{"compound": "monoclinic Pb2H7NS", "space_group": "Cc", "method": "r²SCAN+rVV10", "ρ [g/cm^3]": 4.855, "mean nearest-neighbour (NN) spacing [Å]": 1.481, "a-axis length [Å]": 7.160, "lattice constant b [Å]": 11.13, "unit cell dimension c [Å]": 8.618, "β (conventional cell) [°]": 111.3}
{"compound": "monoclinic K2MgZrSe3S", "space_group": "C2/m", "system": "C2/m ordering, 44% unlike pairs", "method": "hybrid DFT (HSE06)", "ρ [g/cm^3]": 3.767, "mean nearest-neighbour (NN) spacing [Å]": 2.782, "a-axis length [Å]": 13.70, "lattice constant b [Å]": 7.936, "unit cell dimension c [Å]": 8.773, "β (conventional cell) [°]": 121.2}
{"compound": "monoclinic AsOF", "space_group": "P2_1/c", "method": "rev-vdW-DF2", "ρ [g/cm^3]": 3.796, "lattice constant b [Å]": 4.507, "unit cell dimension c [Å]": 9.111, "β (conventional cell) [°]": 111.2, "closest interatomic contact involving arsenic [Å]": 1.809}
{"compound": "orthorhombic Nb2Ru3IrCo2", "space_group": "Pmm2", "method": "DFT (r2SCAN)", "ρ [g/cm^3]": 12.09, "mean nearest-neighbour (NN) spacing [Å]": 2.637, "a-axis length [Å]": 3.798, "lattice constant b [Å]": 3.841, "unit cell dimension c [Å]": 7.522, "average Nb-site bond length (12 nearest neighbors) [Å]": 2.687}
{"compound": "tetragonal GeSe2", "space_group": "P4_12_12", "method": "hybrid DFT (HSE06)", "ρ [g/cm^3]": 4.508, "mean nearest-neighbour (NN) spacing [Å]": 2.347, "a-axis length [Å]": 6.247, "unit cell dimension c [Å]": 8.705, "average Se-site bond length (2 nearest neighbors) [Å]": 2.372, "experiment": "GeSe2 (amorphous): density = 4.22 g/cm³"}
{"compound": "monoclinic La2Pd4Pt2Si", "space_group": "C2/m", "method": "DFT (r2SCAN)", "ρ [g/cm^3]": 11.04, "mean nearest-neighbour (NN) spacing [Å]": 2.574, "a-axis length [Å]": 9.845, "lattice constant b [Å]": 5.771, "unit cell dimension c [Å]": 6.105, "β (conventional cell) [°]": 103.3}
{"compound": "orthorhombic Ir4CuPt3", "space_group": "Fmm2", "method": "DFT (r2SCAN)", "ρ [g/cm^3]": 20.37, "mean nearest-neighbour (NN) spacing [Å]": 2.709, "a-axis length [Å]": 5.459, "lattice constant b [Å]": 8.907, "unit cell dimension c [Å]": 9.505, "average Pt-site bond length (12 nearest neighbors) [Å]": 2.737}
{"compound": "AgAuCaO2", "space_group": "C2/c", "method": "DFT (r2SCAN)", "ρ [g/cm^3]": 7.310, "mean nearest-neighbour (NN) spacing [Å]": 2.097, "a-axis length [Å]": 8.621, "lattice constant b [Å]": 8.377, "unit cell dimension c [Å]": 6.323, "β (conventional cell) [°]": 131.4}
{"compound": "Zr5Ga6", "space_group": "Cmmm", "method": "DFT (r2SCAN)", "ρ [g/cm^3]": 6.994, "mean nearest-neighbour (NN) spacing [Å]": 2.619, "a-axis length [Å]": 3.872, "lattice constant b [Å]": 27.69, "unit cell dimension c [Å]": 3.873, "first-shell ⟨d⟩ at the Zr site [Å]": 3.174}
{"compound": "Zr2VAg", "space_group": "P4/mmm", "method": "DFT (r2SCAN)", "ρ [g/cm^3]": 7.382, "mean nearest-neighbour (NN) spacing [Å]": 2.881, "a-axis length [Å]": 3.237, "unit cell dimension c [Å]": 7.326, "average V-site bond length (8 nearest neighbors) [Å]": 2.828}
{"compound": "monoclinic TiSCl", "space_group": "C2/m", "method": "rev-vdW-DF2", "ρ [g/cm^3]": 3.191, "mean nearest-neighbour (NN) spacing [Å]": 2.418, "a-axis length [Å]": 11.95, "lattice constant b [Å]": 3.370, "unit cell dimension c [Å]": 6.031, "β (conventional cell) [°]": 98.38}
{"compound": "triclinic PdS2Br6", "space_group": "P-1", "method": "r²SCAN+D3(BJ)", "ρ [g/cm^3]": 4.181, "mean nearest-neighbour (NN) spacing [Å]": 2.278, "a-axis length [Å]": 4.374, "lattice constant b [Å]": 7.202, "unit cell dimension c [Å]": 8.632, "average S-site bond length (3 nearest neighbors) [Å]": 2.243}